When a 5-atom Bi cluster on Si(111), with one H on each top Si atom (lowest form found, unreacted with the surface) is calculated with rev-vdW-DF2 (remark: the same calculation in r2SCAN+rVV10 missed its lab check; rests on an intact structure that is metastable against reacting with the surface), the Eb/n relative to isolated adatoms (positive = attractive) is 2.01 eV and the energy cost of splitting off one atom as an isolated adatom is 1.51 eV.
When a hydroxyl's H at interstitial H (charge -1; with two electrons trapped on metals) in amorphous oxide of In and Ga in the atomic ratio 3:1 is calculated with DFT (r2SCAN) (remark: such values missed their lab check, which had only other elements; a learned potential made the glass; most sites may ionize in a larger cell; some sites aren't minima in HSE06; some sites include a lasting rearrangement of the glass; most sites are probably less stable than at charge +1), the avg. absolute ²H QCC (C_Q, 15 sites) is 0.242 MHz, the ²H nuclear quadrupole coupling constant C_Q (absolute value, minimum over 15 sites) is 0.098 MHz, the ²H quadrupole coupling e²qQ/h (C_Q), largest magnitude among 15 sites is 0.300 MHz, the site-to-site variation in the absolute ²H quadrupole coupling constant C_Q (1σ, 15 sites) is 0.056 MHz, the size of the quadrupole coupling C_Q of ²H (mean over the 6 sites where its O is bonded to 2 In) is 0.265 MHz and the size of the quadrupole coupling C_Q of ²H (mean over the 5 sites where its O is bonded to 3 In) is 0.196 MHz.
When the reaction La(Me2amd)2* + F* + H(Me2amd)(g) → La(Me2amd)3* + HF(g) (Me2amd = N,N'-dimethylacetamidinate) at a top La atom (originally bonded to 9 F) on (0001) surface of LaF3 (1.33 nm^2 surface supercell) is calculated with ωB97M-V//r²SCAN+rVV10 (remark: not checked against measurements; a state may be metastable; crowded by its periodic images), the reaction energy of the ligand's uptake is 2.12 eV.
We ran r²SCAN ΔSCF on r²SCAN+rVV10 geometries on a Ta atom (bonded to 5 Cl, and to 2 Mo of the surface) of intact adsorbed TaCl5 on bare (110)-oriented molybdenum surface (coverage = 0.89/nm2) (remark: its lab check passed, but had no case like this; its calibration, in a metal, may not carry over; at best metastable, as a reacted form is lower; less sure for a transition metal in a compound) and found that its tantalum 4f7/2 electron binding energy below the Fermi level after calibration against a single experimental peak is 23.66 eV.
We ran r²SCAN-D4//ωB97X-D3(BJ) on the gas-phase dissociative electron attachment e⁻ + ReO3(OH) → ReO3 + OH⁻ (remark: not checked against measurements) and found that its thermodynamic energy threshold E_thr at 0 K is 3.10 eV.
When ZrCp(NMe2)3 adsorbed on amorphous SiO2 with 4.1 OH per nm² (coverage 0.69 per nm², intact) is calculated with rev-vdW-DF2//r²SCAN+rVV10 (remark: the same calculation in r2SCAN+rVV10 missed its lab check; one small patch, and a learned potential made the glass; the surface is metastable, as it has a lower form; at best metastable, as a reacted form is lower in r2SCAN+rVV10), the ΔE_ads (negative means binding) is -1.22 eV.
When the splitting of adsorbed CH2NH2 into adsorbed CHNH2 and one hydrogen adatom on the silicon-terminated (210) face of TiSi (axis lengths b < c < a) is calculated with harmonic transition-state theory on RPBE//rev-vdW-DF2, the log10 of the forward rate constant in s⁻¹ at 200 °C is 5.0, the log10 of the forward rate constant in s⁻¹ at 300 °C is 6.5, the log10 of the forward rate constant in s⁻¹ at 400 °C is 7.5 and the lg(k_rev/s⁻¹) at 300 °C, site-normalised, unit coverages is 5.6.
We ran ωB97X-D3(BJ) on the reactant complex of the gas-phase protolysis TiF4 + (CH3)3CNH2 → Ti((CH3)3CNH)F3 + HF (singlet) and found that its r(H–F) for the bond made in the reaction is 2.47 Å and its H-F Mayer bond order (bond formed by the reaction) is 0.00.
When AlN (P63mc) (wurtzite structure, in compression along [2-1-10], other stresses relaxed) is calculated with DFT (r2SCAN) (remark: past the first instability in r2SCAN), the compressive load per unit instantaneous area at 28% axial shortening is 254.9 GPa, the compressive load per unit instantaneous area at 29% axial shortening is 262.6 GPa, the compressive load per unit instantaneous area at 29.5% axial shortening is 255.6 GPa and the compressive load per unit instantaneous area at 30% axial shortening is 242.1 GPa.
We ran r²SCAN-D4//PBE0-D3(BJ) on the gas-phase reaction SiCl3(OtBu) → SiCl3(OH) + Me2C=CH2 (remark: not checked against measurements) and found that its ΔH_298K for the reaction is 66.5 kJ/mol.
We ran r²SCAN+rVV10 on the reaction [C6H5N]H* + Mo(NtBu)2(NMe2)2 → [C6H5N]Mo(NtBu)2(NMe2)* + HNMe2 (Mo(NtBu)2(NMe2)2 = bis(tert-butylimido)bis(dimethylamido)molybdenum) at a full inhibitor layer of aniline (bound by aniline + OH* → C6H6N* + H2O; 4.5 per nm²), less one molecule per cell, on amorphous Al2O3 with 7.2 OH per 100 Å² of surface (simulation cell cross-section 1.11 nm²) (remark: one patch of a glass that a learned potential made; the slab has a lower form) and found that its smaller reactive H-N separation at the transition state is 1.05 Å, its longer reacting H–N bond distance at the saddle point is 1.83 Å, its smaller reactive Mo-N separation at the transition state is 2.18 Å and its longer reacting Mo–N bond distance at the saddle point is 2.72 Å.
When a Si atom (bonded to 3 Si at 2.35 to 2.40 Å; 0.0 Å from the defect's centre; 0.4 Å into the Si from the interface) at a Si dangling bond (backed by three Si, a model of the Pb1 centre) (charge -1; 0.4 Å into the Si from the interface) in a stack of SiO2 on (001) silicon is calculated with HSE06 ΔSCF (remark: atoms' shifts narrowly missed their lab check; one small model of the interface; the frozen core made Si's shifts 12% too large in test molecules), the Si 2p core-level binding-energy shift ΔEB from the average peak position inside the pristine silicon is -1.51 eV.
When an In atom (with a share of the trapped electrons; neighbours O at 2.14, 2.20, 2.31, 2.52 and 2.54 Å; nearest metal In at 3.04 Å; 2.67 Å from the defect) at interstitial H (charge -1; as a hydroxyl; nearest metals In at 2.4 Å, Ga at 2.5 Å, In at 2.5 Å, In at 2.7 Å and Ga at 3.0 Å) in amorphous oxide of In and Ga in the atomic ratio 1:1 is calculated with HSE06 ΔSCF on r²SCAN geometries (remark: not checked against measurements; a learned potential made the glass; metals trap two of the electrons, and in HSE06 such forms are almost never as stable as charge +1; includes a lasting rearrangement of the glass; without the cell's charged background, about 0.2 eV higher per unit of positive charge), the ΔBE(In 3d) relative to the In mean in the defect-free film is -0.46 eV.
We ran harmonic transition-state theory on rev-vdW-DF2 on decomposition of adsorbed CCHCHCO to adsorbed CHCHC and adsorbed CO on the Ru(10-11) surface (remark: this method missed its lab check on barriers) and found that its log10 of the forward rate constant in s⁻¹ at 200 °C is 6.2, its log10 of the forward rate constant in s⁻¹ at 300 °C is 7.6, its log10 of the forward rate constant in s⁻¹ at 400 °C is 8.6 and its lg(k_rev/s⁻¹) at 300 °C, site-normalised, unit coverages is 1.5.
We ran r²SCAN with a full core hole on an O atom (neighbours Ga at 1.87 Å (which has 4 O), Zn at 1.94 Å (5 O), Zn at 2.07 Å (4 O)) in amorphous-phase InGaZnO4 (melt-quench model no. 5, without defects, 1 eV smearing, energy calibration from the experimental ZnO peak position) (remark: not checked against measurements; a learned potential made the glass) and found that its O K-edge XANES peak height (absolute cross section, peak 1 of 3) is 1.26 Mb, its absolute height of the 2nd of 3 peaks in the oxygen K-edge absorption spectrum is 0.52 Mb and its O K-edge XANES peak cross-section (peak 3 of 3) is 0.55 Mb.
We ran HSE06 on r²SCAN geometries on a Zn atom (neighbours O at 1.96 and 1.96 Å; H at 1.62 and 1.72 Å; nearest metal Zn at 2.75 Å; 1.62 Å from the defect) at an O vacancy holding two H (charge 0; as two H on metals; the missing O was bonded to 4 Zn; nearest metals Zn at 1.7 Å, Zn at 1.8 Å, Zn at 2.8 Å, Zn at 2.9 Å and Zn at 3.7 Å) in amorphous Ga-Zn oxide (Ga:Zn = 1:5) (remark: such values missed their lab check; a learned potential made the glass) and found that its ⁶⁷Zn quadrupolar coupling constant C_Q is -16.9 MHz and its electric field gradient asymmetry parameter is 0.42.
We ran DFT (PBEsol) on molybdenum-doped tetragonal HfO2 (P42/nmc), 12.5% of cation sites occupied by Mo, with compensating vacancies on 6.25% of cation sites (stress-free, Hf26Mo4O64 SQS supercell, one configuration) (remark: not checked against measurements; the tetragonal cell is distorted, and is tetragonal only on average) and found that its average high-frequency dielectric constant ε∞ is 5.46.
When an N atom (in C8H25N4Zr; bonded to H, 2 C and Zr; donating an H bond to O) of reacted Zr(NMe2)4 (turned into C8H25N4Zr (with H from the slab, on Hf and O)) on a-HfO2 functionalized with OH at 6.7 groups/nm² (coverage = 0.84/nm2) is calculated with HSE06 ΔSCF on r²SCAN+rVV10 geometries (remark: not checked against measurements; one small patch, and a learned potential made the glass; other products may be lower), the N 1s binding energy shift with respect to N bound to 2 C and one Zr in gas-phase TDMAZr is 1.52 eV.
We ran r²SCAN+rVV10 on the reaction SiH2Cl* + H* → SiH2* + HCl(g) (elimination from an adsorbed fragment; the group's Cl leaves with the other site's H, and its Si atom bonds to that site) at two neighbouring atoms of a step's edge (Si-SiH2Cl and Si-H) on otherwise H-covered 4H-SiC(000-1) with bilayer steps (2.62 nm² cell) (remark: not checked against measurements) and found that its overall reaction energy, products separated is 2.43 eV, its reaction energy to the adsorbed products, before desorption is 2.17 eV and its desorption energy of the gaseous product is 0.26 eV.
When a C dangling bond (backed by three Si) near the interface of SiO2 on the polar faces of 4H-SiC (model 4) (0.9 Å into the 4H-SiC from interface 2, the C face, (000-1), of 4H-SiC against SiO2) is calculated with HISS (remark: one site in one model; shallow levels aren't counted), the stable charge state q at EF = EV (4H-SiC) is 0.00 e and the thermodynamically stable charge state with the Fermi level at the 4H-SiC CBM is -1 e.
When the removal of one surface atom as PF3(g) on InP(110) + 12.2 F/nm² (adsorbed on the bare surface) (1.47 nm^2 surface supercell) is calculated with HSE06//r²SCAN+rVV10 (remark: not checked against measurements; a rebuilt layer, which a real surface needn't reach; an upper bound), the ΔE_removal at the most favorable site found, with any ligands drawn from the surface is 1.16 eV.
When the transition state of the gas-phase silylation Ir(C2H4)2Cp + SiH4 → Ir(C2H4)2(SiH3) + CpH (singlet channel, step 2 out of 2) is calculated with ωB97X-D3(BJ), the r(H–C) for the bond made in the reaction is 1.66 Å and the H-C Mayer bond order (bond formed by the reaction) is 0.28.
When the reaction Si(OH)3-OTi(OH)3 + HF (aqueous Si–O cleavage, Ti silicate cluster model) (associative attack at 1 molar etchant, with 3 more water molecules included explicitly) is calculated with r²SCAN-D4/SMD//B3LYP-D4 (remark: this method missed its lab check; includes the metal's uptake of water; the metal may hold too few waters; forms with a further bridge, which can be much lower, were left out), the G_rel of the product complex (25 °C, reference: infinitely separated reactants) is -1.6 kJ/mol.
When the reaction B(C2H5)3(g) + H* → B(C2H5)2* + C2H6(g) (exchange with a surface group; the molecule's C atom bonds to the surface group's H atom, and the rest of the molecule stays on the surface) at a surface N adatom on H-covered 2×2 GaN(0001) with adsorbed N adatoms (periodic surface cell, 1.05 nm²) is calculated with transition-state theory on ωB97M-V//r²SCAN+rVV10 (remark: not checked against measurements; a higher saddle may lie on the way), the log10(k/s⁻¹) from an intermediate at 700 °C is 4.0, the log10(k/s⁻¹) from an intermediate at 900 °C is 5.6 and the log10(k/s⁻¹) from an intermediate at 1100 °C is 6.7.